{"compound": "amorphous InGaZnO4 of low density (4.75 g/cm³)", "system": "O atom (bonded to 2 Ga; to 1 In and 2 Ga without the defect; 1.55 Å from the defect) at interstitial H (charge -1; as a hydroxyl; nearest metals Ga at 2.3 Å, Zn at 2.5 Å, Ga at 2.7 Å, Ga at 2.8 Å and Zn at 3.0 Å)", "method": "r2SCAN", "remark": "not checked against measurements; a learned potential made the glass; it may ionize in a larger cell; metals trap two of the electrons, and in HSE06 such forms are almost never as stable as charge +1; includes a lasting rearrangement of the glass; without the cell's charged background, about 0.2 eV higher per unit of positive charge; with the core hole its sign may differ", "initial-state oxygen 1s core-electron binding energy minus its mean value in the film without defects [eV]": -0.54, "initial-state ΔBE(O 1s) vs. the same atom without the defect [eV]": -0.69}
{"compound": "non-crystalline In-Zn oxide of metal composition In:Zn = 1:3", "system": "O atom (bonded to 3 In and 1 Zn; to 3 In and 2 Zn without the defect; 3.04 Å from the defect) at interstitial H (charge +1; as a hydroxyl; nearest metals Zn at 2.4 Å, Zn at 2.4 Å, Zn at 2.5 Å, Zn at 2.9 Å and Zn at 2.9 Å)", "method": "r2SCAN", "remark": "not checked against measurements; a learned potential made the glass; without the cell's charged background, about 0.2 eV higher per unit of positive charge; with the core hole its sign may differ", "initial-state oxygen 1s core-electron binding energy minus its mean value in the film without defects [eV]": -0.30, "initial-state ΔBE(O 1s) vs. the same atom without the defect [eV]": -0.24}
{"compound": "amorphous Ga2O3 (a-Ga2O3)", "system": "O atom (bonded to 3 Ga; 3.65 Å from the defect) at an O vacancy (charge +2; the missing O was bonded to 3 Ga; nearest metals Ga at 1.9 Å, Ga at 2.1 Å, Ga at 2.3 Å, Ga at 3.0 Å and Ga at 3.1 Å)", "method": "r2SCAN", "remark": "not checked against measurements; a learned potential made the glass; includes a lasting rearrangement of the glass; without the cell's charged background, about 0.2 eV higher per unit of positive charge; with the core hole its sign may differ", "initial-state oxygen 1s core-electron binding energy minus its mean value in the film without defects [eV]": 0.26, "initial-state ΔBE(O 1s) vs. the same atom without the defect [eV]": -0.17}
{"compound": "a-In–Ga–Zn–O with cation ratio In:Ga:Zn = 4:2:3", "system": "O atom (bonded to 1 In and 2 Ga; 2.60 Å from the defect) at an O vacancy holding one H (charge -1; as H on metal; the missing O was bonded to 1 In, 1 Ga and 2 Zn; nearest metals Zn at 1.6 Å, In at 2.0 Å, In at 2.2 Å, Zn at 2.3 Å and Ga at 3.0 Å)", "method": "r2SCAN", "remark": "not checked against measurements; a learned potential made the glass; it may ionize in a larger cell; metals trap two of the electrons, and in HSE06 such forms are almost never as stable as charge +1; without the cell's charged background, about 0.2 eV higher per unit of positive charge; with the core hole its sign may differ", "initial-state oxygen 1s core-electron binding energy minus its mean value in the film without defects [eV]": 0.24, "initial-state ΔBE(O 1s) vs. the same atom without the defect [eV]": -0.17}
{"compound": "a-In–Ga–Zn–O with cation ratio In:Ga:Zn = 1:3:6", "system": "O atom (of a hydroxyl; neighbours Ga at 1.90 Å (which has 4 O), Zn at 2.08 Å (4 O), Zn at 2.18 Å (4 O); H at 1.005 Å; 1.01 Å from the defect) at interstitial H (charge -1; as a hydroxyl; nearest metals Ga at 2.3 Å, Zn at 2.4 Å, Zn at 2.7 Å, Zn at 2.8 Å and In at 3.0 Å)", "method": "r2SCAN", "remark": "not checked against measurements; a learned potential made the glass; metals trap two of the electrons, and in HSE06 such forms are almost never as stable as charge +1; without the cell's charged background, about 0.2 eV higher per unit of positive charge; with the core hole its sign may differ", "initial-state oxygen 1s core-electron binding energy minus its mean value in the film without defects [eV]": 1.44, "initial-state ΔBE(O 1s) vs. the same atom without the defect [eV]": 1.92}
{"compound": "amorphous In-Ga-Zn oxide (In:Ga:Zn = 3:2:1)", "system": "O atom (bonded to 1 In and 2 Ga; to 2 In and 2 Ga without the defect; 3.69 Å from the defect) at an O vacancy (charge 0; the missing O was bonded to 2 In and 1 Ga; nearest metals In at 1.7 Å, In at 1.8 Å, Ga at 2.4 Å, In at 3.0 Å and Ga at 3.4 Å)", "method": "r2SCAN", "remark": "not checked against measurements; a learned potential made the glass; with the core hole its sign may differ", "initial-state oxygen 1s core-electron binding energy minus its mean value in the film without defects [eV]": 0.50, "initial-state ΔBE(O 1s) vs. the same atom without the defect [eV]": -0.21}
{"compound": "non-crystalline In-Zn oxide of metal composition In:Zn = 1:1", "system": "O atom (bonded to 3 In and 1 Zn; 2.91 Å from the defect) at interstitial H (charge +1; as a hydroxyl; nearest metals In at 2.6 Å, In at 2.6 Å, In at 2.7 Å, In at 2.8 Å and In at 2.8 Å)", "method": "r2SCAN", "remark": "not checked against measurements; a learned potential made the glass; includes a lasting rearrangement of the glass; without the cell's charged background, about 0.2 eV higher per unit of positive charge; with the core hole its sign may differ", "initial-state oxygen 1s core-electron binding energy minus its mean value in the film without defects [eV]": 0.05, "initial-state ΔBE(O 1s) vs. the same atom without the defect [eV]": 0.12}